First-principles data

| compound | space group | case | method | remark | result |
|---|---|---|---|---|---|
| TaNb6Pd | Pm-3 | - | BLYP | - | density of states within about 0.2 eV of the Fermi level 1.499 states/eV per atom |
| HfTa2C2 | Immm | - | r2SCAN+SOC | - | density of states within about 0.2 eV of the Fermi level 0.279 states/eV per atom |
| BaPtTe | I4₁md | - | DFT (PBEsol) | - | density of states within about 0.2 eV of the Fermi level 0.084 states/eV per atom; shear modulus (Hill average) 24.59 GPa; Young's modulus (Hill average) 65.91 GPa; elastic constant C11 104.4 GPa; elastic constant C12 35.19 GPa; elastic constant C13 54.38 GPa |
| dicobalt silicide | P6̄2m | - | r2SCAN+rVV10 | - | density of states within about 0.2 eV of the Fermi level 0.218 states/eV per atom; spin polarisation near the Fermi level 1.58 %; largest spin moment on one atom 1.397 μB |
| GeHf₂N | P6₃/mmc | - | r2SCAN meta-GGA | - | density of states within about 0.2 eV of the Fermi level 0.337 states/eV per atom |
| N₃NbTaTi | Amm2 | lattice fixed to that of TaNbVN₃ | vdW-DF3-opt1 | - | density of states within about 0.2 eV of the Fermi level 0.466 states/eV per atom |
| SrPdGa3 | I4mm | - | DFT (PBEsol) | - | density of states within about 0.2 eV of the Fermi level 0.421 states/eV per atom; shear modulus (Hill average) 30.96 GPa; Young's modulus (Hill average) 81.26 GPa; elastic constant C11 114.9 GPa; elastic constant C12 30.76 GPa; elastic constant C13 62.65 GPa |
| C₄TaTiV₂ | Pmm2 | - | WC | - | density of states within about 0.2 eV of the Fermi level 0.428 states/eV per atom |
| C₃Mo₂NbW₃ | P3m1 | - | revTPSS | - | density of states within about 0.2 eV of the Fermi level 0.463 states/eV per atom |
| Ti3TeSe5 | P31m | - | r2SCAN+D3(BJ) | - | density of states within about 0.2 eV of the Fermi level 0.288 states/eV per atom |
| As₂CdHf | R3̄m | - | r2SCAN+SOC | - | density of states within about 0.2 eV of the Fermi level 0.195 states/eV per atom; mean Fermi velocity 5.019 10⁵ m/s |
| MgLaScCd | F-43m | +2% uniaxial strain along [100], other dimensions held | DFT (PBEsol) | - | density of states within about 0.2 eV of the Fermi level 1.236 states/eV per atom; mean Fermi velocity 2.418 10⁵ m/s; energy relative to the unstrained cell 2.867 meV/atom; uniaxial stress, positive in tension 1.741 GPa |
| Ir₄SrY | F4̄3m | - | PBEsol+SOC | - | density of states within about 0.2 eV of the Fermi level 0.923 states/eV per atom |
| Fe₄HfPd | F4̄3m | - | DFT (PBEsol) | - | density of states within about 0.2 eV of the Fermi level 0.972 states/eV per atom; spin polarisation near the Fermi level -18.71 %; shear modulus (Hill average) 100.9 GPa; Young's modulus (Hill average) 258.3 GPa; elastic constant C11 304.5 GPa; elastic constant C12 141.3 GPa |
| C₂MoN₂Ti₃ | Cmmm | - | r2SCAN meta-GGA | - | density of states within about 0.2 eV of the Fermi level 0.335 states/eV per atom |
| Al₃Pd₂Y | P6/mmm | biaxially strained by +3% in the (101̄0) plane | DFT (PBEsol) | - | density of states within about 0.2 eV of the Fermi level 0.412 states/eV per atom; energy relative to the unstrained cell 23.13 meV/atom; mean in-plane stress, positive in tension 6.868 GPa |
| AgCLu₂Ru | P4/mmm | - | LAK | - | density of states within about 0.2 eV of the Fermi level 0.454 states/eV per atom |
| NiCoO2 | R-3m | - | HSE06 hybrid DFT | doubtful: a missing or small moment may come from starting with too little spin, or none | density of states within about 0.2 eV of the Fermi level 0.084 states/eV per atom |
| MgYZn2In | I-4m2 | - | r2SCAN+SOC | - | density of states within about 0.2 eV of the Fermi level 0.422 states/eV per atom |
| Bi₄CdPb₂Zn | I4̄ | - | HSE06 hybrid DFT | - | density of states within about 0.2 eV of the Fermi level 0.111 states/eV per atom |
| VCuZn6 | P4/mmm | - | DFT-LDA | - | density of states within about 0.2 eV of the Fermi level 0.454 states/eV per atom |
| TiMo5 | P4/mmm | - | r2SCAN meta-GGA | - | density of states within about 0.2 eV of the Fermi level 0.502 states/eV per atom; Drude plasma energy (mean over directions) 6.457 eV; Drude plasma energy (in the basal plane) 6.739 eV; Drude plasma energy (along c) 5.851 eV; resistivity times mean free path, ρλ (mean over directions) 9.114 10⁻¹⁶ Ω m²; resistivity times mean free path, ρλ (in the basal plane) 8.550 10⁻¹⁶ Ω m² |
| CoPdCu | Imm2 | - | r2SCAN meta-GGA | - | density of states within about 0.2 eV of the Fermi level 0.751 states/eV per atom; mean Fermi velocity 3.705 10⁵ m/s; spin polarisation near the Fermi level -61.37 %; largest spin moment on one atom 2.147 μB |
| CuSnY | P6₃mc | - | HSE06 hybrid DFT | - | density of states within about 0.2 eV of the Fermi level 0.108 states/eV per atom |
| AsZr₂ | I4/mmm | - | DFT-LDA | - | density of states within about 0.2 eV of the Fermi level 0.620 states/eV per atom |
| BPd₂ | C2/m | - | r2SCAN+rVV10 | - | density of states within about 0.2 eV of the Fermi level 0.339 states/eV per atom |
| BaMgSr | F4̄3m | - | DFT (PBEsol) | - | density of states within about 0.2 eV of the Fermi level 1.609 states/eV per atom; mean Fermi velocity 2.613 10⁵ m/s; shear modulus (Hill average) 3.53 GPa; Young's modulus (Hill average) 9.71 GPa; elastic constant C11 20.24 GPa; elastic constant C12 9.07 GPa |
| D022 TaNi3 | I4/mmm | - | DFT-LDA | - | density of states within about 0.2 eV of the Fermi level 0.356 states/eV per atom; mean Fermi velocity 4.573 10⁵ m/s |
| AlBaPdSi₂ | I4̄m2 | - | r2SCAN+rVV10 | - | density of states within about 0.2 eV of the Fermi level 0.273 states/eV per atom |
| NbW₃ | P4/mmm | - | DFT (PBEsol) | - | density of states within about 0.2 eV of the Fermi level 0.386 states/eV per atom; mean Fermi velocity 7.967 10⁵ m/s; shear modulus (Hill average) 129.0 GPa; Young's modulus (Hill average) 336.5 GPa; elastic constant C11 453.4 GPa; elastic constant C12 222.5 GPa |
| Rh₃Sb | Pm3̄m | - | SCAN | - | density of states within about 0.2 eV of the Fermi level 0.425 states/eV per atom; mean Fermi velocity 3.864 10⁵ m/s |
| MgNSr₂Zn | P4/mmm | - | r2SCAN meta-GGA | - | density of states within about 0.2 eV of the Fermi level 0.655 states/eV per atom; Drude plasma energy (mean over directions) 3.312 eV; Drude plasma energy (in the basal plane) 3.404 eV; Drude plasma energy (along c) 3.121 eV; resistivity times mean free path, ρλ (mean over directions) 19.86 10⁻¹⁶ Ω m²; resistivity times mean free path, ρλ (in the basal plane) 18.80 10⁻¹⁶ Ω m² |